Calculations on B on Si's site next to Mg on Si's site in β-Si3N4 [P63/m] (charge 0, spin 1/2, about C1 symmetry, nucleus: Si with 4 N at 1.63 to 2.03 Å, 2.74 Å from the atom with the most spin) with r2SCAN on HSE06 geometries yield a net spin on the atom (in its Voronoi cell) of 0.024 electrons. With r2SCAN+rVV10//rev-vdW-DF2, we obtain for CH$_{2}$* dissociation to CH* + H* over Si-precovered, Si-terminated TaSi$_{2}$(10$\bar{1}$2) (15.7 adatoms/nm²) (1.53 nm² cell) (remark: not checked against measurements; the surface itself rearranges; the layer rearranges into a higher form than its reference, and a lower one may exist; an adsorbed state may be short-lived; the layer has a lower arrangement that the search missed; the layer is metastable) a reaction energy (each species adsorbed separately) of 0.24 eV. With r2SCAN on HSE06 geometries, we obtain for the cadmium-fluorine pair (Cd$_{\mathrm{Ga}}$–F$_{\mathrm{i}}$) in wurtzite GaN (charge -1, spin 1/2, about C1 symmetry, nucleus: Ga with 4 N at 1.96 to 2.02 Å and 1 F at 1.99 Å, 2.02 Å from the atom with the most spin) (remark: the isotropic part lacks core polarization; in a test radical the isotropic part was over 25% off the all-electron value) an isotropic ⁶⁹Ga hyperfine coupling a of -61.0 MHz and an axial ⁶⁹Ga hyperfine coupling b (A∥ = a + 2b) of -1.77 MHz. Calculations on chromium hopping between interstitial positions in rhombohedral LaAlO$_{3}$ [R$\bar{3}$c, no. 167] (path: the lowest for long-range travel, charge +2) with DFT (r2SCAN) (remark: rough, as the host's stress is far from linear; a rival form or path lies close; the supercell may bias an open shell's anisotropy; not checked against measurements) yield a lowest principal value of the saddle's elastic dipole less the ground state's orientation average (positive if it expands the crystal) of -8.5 eV, a middle principal value of the saddle's elastic dipole less the ground state's orientation average (positive if it expands the crystal) of -5.5 eV and a highest principal value of the saddle's elastic dipole less the ground state's orientation average (positive if it expands the crystal) of 32.5 eV.